Simulation summary

elementary step *Mo(CH3C(CH2)(CH3)N)((CH3)3CN) → *Mo((CH3)3CN) + *CH3C(CH2)(CH3)N over Mo(111) by harmonic transition-state theory on optB88-vdW//rev-vdW-DF2 (remark: the same calculation in rev-vdW-DF2 missed its lab check on barriers) -> 200 °C forward rate constant, log10(k/s⁻¹) 0.0, 300 °C forward rate constant, log10(k/s⁻¹) 2.3, 400 °C forward rate constant, log10(k/s⁻¹) 3.9, log10 of the reverse rate coefficient in s⁻¹ per surface site at 300 °C, for unit coverages of the reacting species 8.1
the reaction Ru(CH2C(CH)CH2)(cymene)* → Ru(cymene)* + CH2C(CH)CH2* on Ru(0001), cymene: p-cymene by harmonic transition-state theory on r2SCAN+rVV10//rev-vdW-DF2 (remark: the same calculation in rev-vdW-DF2 missed its lab check on barriers) -> 200 °C forward rate constant, log10(k/s⁻¹) 9.0, 300 °C forward rate constant, log10(k/s⁻¹) 9.7, 400 °C forward rate constant, log10(k/s⁻¹) 10.2, log10 of the reverse rate coefficient in s⁻¹ per surface site at 300 °C, for unit coverages of the reacting species 9.4
CH2* dissociation to CH* + H* at the (110) surface of tungsten by harmonic transition-state theory on RPBE//rev-vdW-DF2 -> 200 °C forward rate constant, log10(k/s⁻¹) 12.2, 300 °C forward rate constant, log10(k/s⁻¹) 12.3, 400 °C forward rate constant, log10(k/s⁻¹) 12.5, log10 of the reverse rate coefficient in s⁻¹ per surface site at 300 °C, for unit coverages of the reacting species 3.8
dissociation of CH3CHCH* into CH3CCH* and H* on Si-terminated hexagonal MoSi2(10-11) by harmonic transition-state theory on optB88-vdW//rev-vdW-DF2 (remark: the same calculation in rev-vdW-DF2 missed its lab check on barriers) -> 200 °C forward rate constant, log10(k/s⁻¹) 5.7, 300 °C forward rate constant, log10(k/s⁻¹) 6.9, 400 °C forward rate constant, log10(k/s⁻¹) 7.7, log10 of the reverse rate coefficient in s⁻¹ per surface site at 300 °C, for unit coverages of the reacting species 4.7
reaction HCl* + O* → OH* + Cl* on Al-terminated γ-TiAl(110) by harmonic transition-state theory on RPBE//rev-vdW-DF2 -> log10(k_f/s⁻¹) at 200 °C, per site at unit coverages 10.1, log10(k_f/s⁻¹) at 300 °C, per site at unit coverages 10.4, log10(k_f/s⁻¹) at 400 °C, per site at unit coverages 10.5
reaction TiI* → Ti* + I* on Si-terminated C54-TiSi2(111) precovered with 8.8 Si per nm², 1.36 nm² surface supercell by harmonic transition-state theory on optB88-vdW//rev-vdW-DF2 (remark: the same calculation in rev-vdW-DF2 missed its lab check on clean surfaces' barriers; no saddle was found on the path) -> 200 °C forward rate constant, log10(k/s⁻¹) 3.2, 300 °C forward rate constant, log10(k/s⁻¹) 5.0, 400 °C forward rate constant, log10(k/s⁻¹) 6.2, log10 of the reverse rate coefficient in s⁻¹ per surface site at 300 °C, for unit coverages of the reacting species 12.1
reaction MoBr* → Mo* + Br* on Mo/N-terminated β-Mo2N(001) by harmonic transition-state theory on rev-vdW-DF2 (remark: this method missed its lab check on barriers) -> 200 °C forward rate constant, log10(k/s⁻¹) 8.6, 300 °C forward rate constant, log10(k/s⁻¹) 9.3, 400 °C forward rate constant, log10(k/s⁻¹) 9.8, log10 of the reverse rate coefficient in s⁻¹ per surface site at 300 °C, for unit coverages of the reacting species 10.4
SiCl4* dissociation to SiCl3* + Cl* at the (111) surface of iridium by harmonic transition-state theory on rev-vdW-DF2 (remark: this method missed its lab check on barriers; the saddle is mainly another motion than the bond's breaking) -> 200 °C forward rate constant, log10(k/s⁻¹) 6.6, 300 °C forward rate constant, log10(k/s⁻¹) 7.5, 400 °C forward rate constant, log10(k/s⁻¹) 8.2, log10 of the reverse rate coefficient in s⁻¹ per surface site at 300 °C, for unit coverages of the reacting species -5.3, log10 of the reaction probability per incident gas molecule at 300 °C -4.4